| crystal | symmetry | theory | formation energy per atom [eV atom⁻¹] |
|---|---|---|---|
| YMoN3 | Ama2 | PET-OMat-S (machine-learned potential) | -0.99 |
| Ge1 Pd1 S4 | C2/m | rVV10 | -0.35 |